First-principles data

reaction MoO2Cl2(g) + CH3OH(g) → Mo(s) + CO2(g) + 2 HCl(g) + H2O(g) by ωB97M(2) with measured sublimation enthalpies (remark: the same calculation in ωB97M-V missed its lab check) → reaction enthalpy at 298 K 0.33 eV
the reaction Rh(C2H4)2Cp(g) + 49/2 H2O2(g) → Rh(s) + 9 CO2(g) + 31 H2O(g) by ωB97M(2) with measured sublimation enthalpies (remark: the same calculation in ωB97M-V missed its lab check) → reaction enthalpy at 298 K -82.17 eV